{"formula": "Pd5AgSn3", "sg": "P63/mcm", "xc": "DFT (PBEsol)", "lowest zone-centre optic mode frequency (negative when imaginary) [cm-1]": -28.30}
{"formula": "CoIr4", "sg": "I4/m", "xc": "DFT (PBEsol)", "lowest zone-centre optic mode frequency (negative when imaginary) [cm-1]": 137.5}